Computed values

Crystal & System & Method & Remark & Result \\
\hline
the reaction Ni(dmap)2* → Ni(dmap)* + dmap* on Ni/Si-terminated NiSi(111) precovered with 13.0 Si per nm² & 1.54 nm² cell, dmap: 1-dimethylamino-2-propoxide & optB88-vdW//rev-vdW-DF2 & the same calculation in rev-vdW-DF2 missed its lab check on clean surfaces' barriers; the search may have missed a lower arrangement of the layer & E_a from the adsorbed reactant 0.07 eV; E_TS relative to the gas-phase reactant -1.92 eV \\
H–I bond cleavage (HI* → H* + I*) on the Cl-covered (4.8 atoms/nm²) Si termination of tetragonal WSi₂(112) & cell cross-section 1.24 nm^2 & optB88-vdW//rev-vdW-DF2 & the same calculation in rev-vdW-DF2 missed its lab check on clean surfaces' barriers & E_a from the adsorbed reactant 0.40 eV; ΔE_a,app (covered − clean), with gas-phase reference states 0.50 eV \\
conversion of adsorbed N₂H₄ to 2 NH₂ adsorbates on acac/Ru(101̄5) at a surface ligand density of 1.8 nm⁻² & 1.69 nm² cell, acac: acetylacetonate & RPBE//rev-vdW-DF2 & - & E_a from the adsorbed reactant 0.38 eV; activation energy of the reverse reaction from the separately adsorbed products 2.16 eV \\
CH₃CH(CH₃)OH* → CH₃C(CH₃)OH* + H* on Ir(111) with 2.5 nm⁻² of preadsorbed N,N'-dimethylacetamidinate & 1.61 nm² cell, Me-amd: N,N'-dimethylacetamidinate & optB88-vdW//rev-vdW-DF2 & the same calculation in rev-vdW-DF2 missed its lab check on clean surfaces' barriers & E_a from the adsorbed reactant 1.10 eV \\
the reaction NiCp(NO)* → Ni(NO)* + (Cp)* on Ni-terminated δ-Ni2Si(100) (axes b < a < c) precovered with 7.6 H per nm² & 1.05 nm² cell & rev-vdW-DF2 & this method missed its lab check on clean surfaces' barriers; the layer rearranges into a higher form than its reference, and a lower one may exist; the barrier may be too high, as the path starts above the reactants' lowest state & E_a from the adsorbed reactant 1.53 eV \\
elementary step Rh(hfac)(CO)₂* → Rh(CF₃C(O)CC(CF₃)O)(CO)₂* + H* on O-precovered Rh(211) (5.6 O/nm²) & 1.78 nm² cell, hfac: hexafluoroacetylacetonate & rev-vdW-DF2 & this method missed its lab check on clean surfaces' barriers & E_a from the adsorbed reactant 1.44 eV; E_TS relative to the gas-phase reactant -0.69 eV \\
SiHCl₃* → SiHCl₂* + Cl* on Ru/Si-terminated CsCl-type RuSi(110) with 7.2 Cl/nm² preadsorbed & cell cross-section 0.97 nm^2 & rev-vdW-DF2 & this method missed its lab check on clean surfaces' barriers; the surface itself rearranges; the layer rearranges into a higher form than its reference, and a lower one may exist; DFT didn't follow the whole path & E_a from the adsorbed reactant 1.60 eV; E_TS relative to the gas-phase reactant 1.22 eV \\
the reaction CH3CH(CH2)NCHCHNCH(CH3)CH3* → CH3CH(CH3)NCHCHNC(CH2)CH3* + H* on Al-terminated NiAl(100) & - & r2SCAN+rVV10//rev-vdW-DF2 & the same calculation in rev-vdW-DF2 missed its lab check & E_a from the adsorbed reactant 0.85 eV \\
the reaction SiHF2* → SiF2* + H* on Si-terminated ZrSi2(021) (axes c < a < b) & - & optB88-vdW//rev-vdW-DF2 & the same calculation in rev-vdW-DF2 missed its lab check & E_a from the adsorbed reactant 0.68 eV \\
the reaction C2H2* → 2 CH* on Al/Co-terminated CoAl(110) precovered with 4.4 AlCl per nm² & 0.91 nm² cell & r2SCAN+rVV10//rev-vdW-DF2 & the same calculation in rev-vdW-DF2 missed its lab check on clean surfaces' barriers; the barrier may be too high, as the path starts above the reactants' lowest state; the slab's lower magnetic state isn't used & E_a from the adsorbed reactant 1.83 eV; activation energy of the reverse reaction from the separately adsorbed products 1.37 eV; ΔE_a,app (covered − clean), with gas-phase reference states 0.06 eV \\
reaction Cu(P(CH3)3)(acac)* → Cu(CH3C(O)CHC(CH2)O)(P(CH3)3)* + H* on Al-terminated θ-CuAl2(001) precovered with 16.4 H per nm² & 1.83 nm² cell, acac: acetylacetonate & optB88-vdW//rev-vdW-DF2 & the same calculation in rev-vdW-DF2 missed its lab check on clean surfaces' barriers; the surface itself rearranges; a bond is so stretched that an adsorbate may be little more than its pieces; the layer rearranges into a higher form than its reference, and a lower one may exist; an adsorbed state may be short-lived; it may split as it lands; may include a further rebuilding of the surface; a lower path, on which other bonds change too, may exist & E_a from the adsorbed reactant 2.14 eV \\
reaction SiH3CH3* → CH3* + SiH3* on Si-terminated PtSi(011) (axes b < a < c) precovered with 3.8 CH3 per nm² & cell cross-section 1.58 nm^2 & RPBE//rev-vdW-DF2 & the reactant is unbound in this method, so this means little & E_a from the adsorbed reactant 1.64 eV \\